First-principles data

crystal & case & functional & remark & result \\
\hline
clean β-Si3N4(0001) surface & C atom (bonded to 3 H and Si; one of 3 alike) of intact adsorbed SiMe3Cl, 0.67 nm⁻² coverage & PBEsol ΔSCF on r2SCAN+rVV10 geometries & not checked against measurements; the surface is metastable, as it has a lower form; at best metastable, as a reacted form is lower & ΔBE(C 1s) vs. C bonded to 3 H and 1 Si in Me3SiCl(g) 0.44 eV \\
a-InGaZnO4 cooled at a rate of 3 × 10¹² K/s & Ga atom (with a share of the trapped electrons; neighbours O at 1.86, 1.98 and 2.09 Å; nearest metal Zn at 2.53 Å; 1.61 Å from the defect) at an O vacancy (charge 0; the missing O was bonded to 2 Ga and 1 Zn; nearest metals Zn at 1.4 Å, Ga at 1.6 Å, Ga at 2.6 Å, Ga at 3.2 Å and Zn at 3.5 Å) & r2SCAN ΔSCF & not checked against measurements; a learned potential made the glass & Ga 2p core-level shift (CLS) from the mean Ga binding energy in the pristine film -0.46 eV \\
gas-phase reaction Ir(Me-amd)(CO)2 → Ir(CO)2 + Me-amd & Me-amd: N,N'-dimethylacetamidinato & a collision-limit estimate on r2SCAN-D4//PBE0-D3(BJ) & not checked against measurements; spin-orbit coupling is treated only roughly & upper-bound log10 k(p→∞) at 200 °C, with k in s⁻¹ -26.1; upper-bound log10 k(p→∞) at 300 °C, with k in s⁻¹ -18.2; upper-bound log10 k(p→∞) at 400 °C, with k in s⁻¹ -12.6 \\
reaction Mo(CH2CHCH2)Cp(CO)2* → Mo(cyclo[CCHCHCHCH])(CH2CHCH2)(CO)2* + H* on Mo(110) precovered with 4.6 H per nm² & lateral cell area: 1.75 nm² & RPBE//rev-vdW-DF2 & a bond is so stretched that an adsorbate may be little more than its pieces; an adsorbed state may be short-lived; the barrier may be far too high, as the path may not begin at the reactant's lowest pose & energy barrier for the surface reaction from the adsorbed initial state 1.46 eV \\
Si(100)-(2×1), with one Cl on each dimer atom & etch step (*Ge)SiCl3 → *GeCl + SiCl2(g) (SiCl2 leaving; once the site has reacted with 2 Cl2; Ge in place of two of the site's Si neighbours), 1.18 nm² cell & RPBE//r2SCAN+rVV10 & r2SCAN+rVV10 missed its lab check on barriers; includes the strain of a crowded layer & barrier height 1.04 eV; Ea,rev (from the adsorbed products) 0.66 eV; overall barrier height with desorption, max(Ej − Ei) for state j after state i 1.04 eV \\
inward diffusion of O at the Ir(111) surface & the most weakly bound atom of an adsorbed layer of 5.2 O atoms/nm² (3 per cell), with the others left on the surface, from its most stable site on the surface to that up to 2.15 Å deep & RPBE + harmonic transition-state theory on rescaled rev-vdW-DF2 geometries and vibrations & not checked against measurements; rough, as the saddle is mainly a motion of other atoms & log10 k (k in s⁻¹) at 200 °C -20.4; log10 k (k in s⁻¹) at 300 °C -14.6; log10 k (k in s⁻¹) at 400 °C -10.5 \\
polar o-ZrO2 with 3.12% of the cations replaced by Mg and 1.56% of the O sites left vacant as compensation & (001)-oriented film at +1% epitaxial strain, biaxial, one Zr31MgO63 special quasirandom structure, uniform switching through the Pbcm phase, oxygen ions passing through the cation planes & LDA & not checked against measurements & ferroelectric switching energy barrier 126.6 meV per formula unit; energy difference between the reversed and initial states at fixed dopant positions 0.0 meV per formula unit; Ps along c (ΔP/2) 65.9 μC/cm² \\
N_O in amorphous In-Ga-Zn-O (In:Ga:Zn = 1:1:2) & O site, original bond lengths Ga–O 1.92 Å, Zn–O 1.94 and 2.03 Å, In–O 2.20 Å & HSE06 & a learned potential made the glass; not checked against measurements, and a related check on crystals missed; a single hole may be bound too weakly; one site in one model & effective electron correlation energy (U) -0.14 eV \\
gaseous InMeI⁺ & singlet, cation of: iodo(methyl)indium & ωB97X-D3(BJ) & - & In–C distance 2.090 Å; In–I distance 2.506 Å; θ(C–In–I) 180 degrees \\
gas-phase reaction MoCl5 + Si(OCH3)(OSiH3)3 → Mo(OSi(OSiH3)3)Cl4 + CH3Cl & second reactant: a molecular model of a methoxy group; surface modeled: silica & r2SCAN-D4//ωB97X-D3(BJ) & not checked against measurements & ΔH‡ (298 K, doublet path, vs. separated reactants) 130.1 kJ/mol \\
hydroxylated MgO(111), with 13.1 bridging OH per nm² & surface Mg atom (bonded to 5 O, and to F of the adsorbate; 1.1 Å below the adsorbate-free surface's top heavy atom; one of 3 alike) beside reacted HF (split into F (on Mg) and H2O (with OH from the slab, with no bond to the surface)), coverage 1.09 per nm² & r2SCAN on r2SCAN+rVV10 geometries & other products may be lower & Bader charge on Mg in the ground state 1.67 e; atoms-in-molecules (AIM) charge on Mg with the core vacancy present and its charge counted 2.32 e; initial-state Mg 2p3/2 CLS range over like atoms (max − min) 0.06 eV \\
surface reaction CH3N(CH)CHCH(O)N(CH3)CH3_ads → CH3N(C)CHCH(O)N(CH3)CH3_ads + H_ads on single-crystal Co(0001) & - & rev-vdW-DF2 & this method missed its lab check & energy barrier for the surface reaction from the adsorbed initial state 0.42 eV \\
the reaction CHCHC* → C2H2* + C* on Mo/N-terminated β-Mo2N(001) & - & rev-vdW-DF2 & not checked against measurements & ΔE of reaction with adsorbates at infinite separation -1.06 eV \\
gaseous Ir(EtCp)(cod) & 10 Pa in 100 Pa of N2, cod: 1,5-cyclooctadiene & unimolecular rate theory on r2SCAN-D4//PBE0-D3(BJ) & the same calculation in ωB97M-V missed its lab check on main-group rates; faster routes may be missing & log₁₀ k_uni,tot (s⁻¹), upper bound for one-step decomposition at T = 100 °C -22.2; log₁₀ k_uni,tot (s⁻¹), upper bound for one-step decomposition at T = 200 °C -13.5; log₁₀ k_uni,tot (s⁻¹), upper bound for one-step decomposition at T = 300 °C -7.7; log₁₀ k_uni,tot (s⁻¹), upper bound for one-step decomposition at T = 400 °C -3.7; lower bound on the temperature at which the total one-step unimolecular decomposition rate reaches 0.01 s⁻¹ 450 °C \\
the gas-phase reaction HfI(OMe)3 → Hf(OMe)3 + I & - & ωB97M-V//PBE0-D3(BJ) & not checked against measurements & bond dissociation energy at 298 K (as an enthalpy) 366.4 kJ/mol; Gibbs energy change on reaction at 298 K and 1 bar 315 kJ/mol; Gibbs energy change on reaction at 500 K and 1 bar 279 kJ/mol; Gibbs energy change on reaction at 700 K and 1 bar 242 kJ/mol \\
the gas-phase dissociative electron attachment e⁻ + Co(NH2) → Co + NH2⁻ & - & r2SCAN-D4//ωB97X-D3(BJ) & not checked against measurements & thermochemical threshold at 0 K 2.24 eV \\
an extra Li atom in organosilicate glass (SiCOH) with CH2 as a quarter of its bridges & charge +1, Fermi level at mid-gap, mean over cells' lowest sites & r2SCAN+rVV10 on r2SCAN geometries & not checked against measurements; the glass is a bond-switching model & dissolution energy relative to bulk Li -1.19 eV; solution energy relative to a free Li atom -2.81 eV \\
freestanding (010)-oriented ZrO2 thin film 2 cation layers thick, cut from the ferroelectric orthorhombic Pca2_1 phase & c as the polar axis, unpassivated & HSE06 on r2SCAN+rVV10 geometries & not checked against measurements; the film left that phase as it relaxed, and what it became depends on the search & surface excess energy per unit area relative to the parent crystal, averaged over both sides 1.160 J m⁻²; E_rel (reference: bulk monoclinic P21/c) 1033.1 meV per cation; absolute vacuum-level difference between the two surfaces 0.00 eV \\
aminated monoclinic HfO2(001) slab with 3.8 NH2 and 3.8 OH per nm², both in bridge sites & intact adsorbed aniline, 0.95 nm⁻² coverage & r2SCAN on r2SCAN+rVV10 geometries & the surface is metastable, as it has a lower form & E_vac(with adsorbate) − E_vac(without adsorbate) -0.32 eV \\
single zirconium solute atom on a substitutional site 4.3 Å below the (111) surface of rhodium & - & r2SCAN+rVV10 on rescaled rev-vdW-DF2 geometries & the same calculation in rev-vdW-DF2 missed its lab check on pure metals; the slab may have a lower magnetic state & formation energy of substitutional Zr on the Rh site (referenced to the elemental solids) -2.24 eV \\
4H-SiC & palladium replacing silicon (Pd_Si), hexagonal Si site, spin moment 0 μB in charge state +2 and 1 μB in charge state +1 & DD-r2SCAN & such values missed their lab check & vertical emission energy for radiative electron capture at charge state +2 2.75 eV; E_abs for electron photoemission to the conduction band from q = +1 (vertical) 3.31 eV; vertical transition energy for radiative hole capture, initial charge state +1 0.20 eV; vertical hole photoionization energy of the defect in charge state +2 0.75 eV \\
gaseous MnCl⁻ & sextet, anion of: manganese monochloride & ωB97X-D3(BJ) & - & net Hirshfeld charge on the Mn atom -0.49 e; net Hirshfeld charge on the Cl atom -0.51 e; Hirshfeld ρs(Mn) 4.92; Hirshfeld ρs(Cl) 0.08 \\
W (110), bare & bis(tert-butylimido)bis(dimethylamido)molybdenum adsorbed on a full inhibitor layer of pyridine (bound by pyridine → C5H4N* + ½ H2; 4.7 per nm²), less one molecule per cell,, slab cell with a surface area of 1.48 nm² & r2SCAN+rVV10 & - & minimum Mo(molecule)–H(inhibitor) distance 3.21 Å; height of the precursor's Mo relative to the undisturbed layer's topmost non-H atom 3.7 Å; Bader net charge of the adsorbate 0.00 e \\
first intermediate in the aqueous cleavage of the Si-C bond of SiF3-CH3 (a cluster model of a low-k organosilicate) by NH2O⁻ & 3 further explicit waters, etchant at 1 mol/L, associative path; at this point: adduct & ωB97M-V/SMD//B3LYP-D4 & - & Wiberg bond index of the Si–C bond to the leaving group 0.77; charge of the central Si in Knizia's intrinsic atomic orbital scheme 1.90 e; IAO charge on the leaving C -0.94 e; Wiberg bond index (WBI) for the new Si-O bond 0.73 \\